Calculated properties

PaLiNaTe3 (Cmcm) by r2SCAN+rVV10 => DOS-weighted average of E − E_VBM over occupied Te 5p states -2.37 eV
Li2Cu2PuS4 (C2/m) by r2SCAN meta-GGA => DOS-weighted average of E − E_VBM over occupied S 3p states -3.21 eV
Cs2AsS5 (P-1) by r2SCAN+rVV10 => DOS-weighted average of E − E_VBM over occupied S 3p states -2.25 eV
CuYTe2 (P3m1) by r2SCAN+rVV10 => DOS-weighted average of E − E_VBM over occupied Te 5p states -3.01 eV
Ni3Tl2S4 (Fmmm) by r2SCAN meta-GGA => DOS-weighted average of E − E_VBM over occupied S 3p states -3.61 eV
Rb2AgPS4 (P-1) by r2SCAN+rVV10 => DOS-weighted average of E − E_VBM over occupied S 3p states -2.30 eV
HgIn2ICl (C2/m) by r2SCAN+rVV10 => DOS-weighted average of E − E_VBM over occupied I 5p states -2.79 eV, number of 3p electrons per chlorine atom in filled states 5.4, DOS-weighted average of E − E_VBM over occupied Cl 3p states -3.94 eV
AcRb2SbTe4 (P2/m) by r2SCAN+rVV10 => DOS-weighted average of E − E_VBM over occupied Sb 5s states -8.07 eV, number of 5p electrons per antimony atom in filled states 2.5, number of 5s electrons per tellurium atom in filled states 1.8, DOS-weighted average of E − E_VBM over occupied Te 5s states -9.80 eV, number of 5p electrons per tellurium atom in filled states 4.7, DOS-weighted average of E − E_VBM over occupied Te 5p states -1.22 eV
AcAg2KI6 (R-3) by r2SCAN+rVV10 => DOS-weighted average of E − E_VBM over occupied Ac 5f states -1.81 eV, number of 5p electrons per iodine atom in filled states 5.4, DOS-weighted average of E − E_VBM over occupied I 5p states -1.28 eV
HgTl2GeTe4 (I-42m) by r2SCAN+rVV10 => DOS-weighted average of E − E_VBM over occupied Ge 4s states -9.36 eV, number of 4p electrons per germanium atom in filled states 2.4, number of 5s electrons per tellurium atom in filled states 1.8, DOS-weighted average of E − E_VBM over occupied Te 5s states -10.93 eV, number of 5p electrons per tellurium atom in filled states 4.4, DOS-weighted average of E − E_VBM over occupied Te 5p states -2.31 eV
FeNiLa3S7 (P6_3) by r2SCAN meta-GGA => DOS-weighted average of E − E_VBM over occupied Fe 3d states -3.77 eV, number of 3p electrons per sulfur atom in filled states 4.8, DOS-weighted average of E − E_VBM over occupied S 3p states -2.28 eV
C22H22Cl2S2 (P-1) by r2SCAN+rVV10 => DOS-weighted average of E − E_VBM over occupied Cl 3p states -4.12 eV
Tl3OsBr2Cl6 (C2/m) by r2SCAN+rVV10 => DOS-weighted average of E − E_VBM over occupied Br 4p states -1.09 eV, number of 3p electrons per chlorine atom in filled states 5.3, DOS-weighted average of E − E_VBM over occupied Cl 3p states -3.24 eV
CsHgScCl6 (P312) by r2SCAN+rVV10 => DOS-weighted average of E − E_VBM over occupied Cl 3p states -1.51 eV
MnTlFrCl4 (P2_1/m) by r2SCAN+U+rVV10 => DOS-weighted average of E − E_VBM over occupied Cl 3p states -1.88 eV
Pb3RbCl7 (C2/m) by r2SCAN+rVV10 => DOS-weighted average of E − E_VBM over occupied Cl 3p states -1.75 eV
HfCoKSe3 (P2_1/m) by r2SCAN meta-GGA => DOS-weighted average of E − E_VBM over occupied Se 4p states -3.38 eV
KTlAg2Br6 (R3) by r2SCAN+rVV10 => DOS-weighted average of E − E_VBM over occupied Ag 4d states -2.46 eV, number of 4p electrons per bromine atom in filled states 5.4, DOS-weighted average of E − E_VBM over occupied Br 4p states -2.44 eV
GaAg2TlS4 (I-4) by r2SCAN meta-GGA => DOS-weighted average of E − E_VBM over occupied Ga 4s states -8.08 eV, number of 4p electrons per gallium atom in filled states 1.7, number of 3p electrons per sulfur atom in filled states 4.7, DOS-weighted average of E − E_VBM over occupied S 3p states -2.95 eV
AgGa5Te8 (C2) by r2SCAN+rVV10 => DOS-weighted average of E − E_VBM over occupied Te 5s states -11.27 eV, number of 5p electrons per tellurium atom in filled states 4.2, DOS-weighted average of E − E_VBM over occupied Te 5p states -2.80 eV
VPaAgS4 (Imma) by r2SCAN meta-GGA => DOS-weighted average of E − E_VBM over occupied V 3d states -1.34 eV, number of 3p electrons per sulfur atom in filled states 4.5, DOS-weighted average of E − E_VBM over occupied S 3p states -3.51 eV
PbRb4Ge3Br12 (Im-3m) by r2SCAN+rVV10 => DOS-weighted average of E − E_VBM over occupied Ge 4s states -7.50 eV, number of 4p electrons per germanium atom in filled states 1.7, number of 4p electrons per bromine atom in filled states 5.5, DOS-weighted average of E − E_VBM over occupied Br 4p states -3.43 eV
CuBaBS3 (C2/m) by r2SCAN meta-GGA => DOS-weighted average of E − E_VBM over occupied S 3p states -2.84 eV
Ag2TlNaTe2 (P-3m1) by r2SCAN+rVV10 => DOS-weighted average of E − E_VBM over occupied Te 5s states -11.12 eV, number of 5p electrons per tellurium atom in filled states 4.8, DOS-weighted average of E − E_VBM over occupied Te 5p states -2.40 eV
Pb3CsCl7 (C2/m) by r2SCAN+rVV10 => DOS-weighted average of E − E_VBM over occupied Cl 3p states -1.67 eV
UAgRbS3 (Cmcm) by r2SCAN+rVV10 => DOS-weighted average of E − E_VBM over occupied U 5f states -0.93 eV, number of 3p electrons per sulfur atom in filled states 4.7, DOS-weighted average of E − E_VBM over occupied S 3p states -3.10 eV
Sn5S2I6 (C2/m) by r2SCAN+rVV10 => DOS-weighted average of E − E_VBM over occupied I 5p states -2.19 eV
Rb2EuMgSb2 (P-4m2) by r2SCAN+rVV10 => DOS-weighted average of E − E_VBM over occupied Sb 5s states -9.03 eV, number of 5p electrons per antimony atom in filled states 4.3, DOS-weighted average of E − E_VBM over occupied Sb 5p states -2.10 eV
Sn2KCl5 (I4/mcm) by r2SCAN+rVV10 => DOS-weighted average of E − E_VBM over occupied Cl 3p states -2.29 eV
RhInCl6 (C2) by r2SCAN+rVV10 => DOS-weighted average of E − E_VBM over occupied Cl 3p states -2.64 eV
ScKTeSe (R3m) by r2SCAN+rVV10 => DOS-weighted average of E − E_VBM over occupied Te 5p states -2.00 eV, number of 4p electrons per selenium atom in filled states 5.0, DOS-weighted average of E − E_VBM over occupied Se 4p states -2.65 eV
PaMnBr6 (R-3) by r2SCAN+U+rVV10 => DOS-weighted average of E − E_VBM over occupied Br 4p states -3.37 eV